compound	space group	method	result
Ti4Cr2Ge5	Ibam	r2SCAN meta-GGA	compression modulus 120 GPa
Ca2CuGe2As	R3m	r2SCAN meta-GGA	E_f -0.7 eV/atom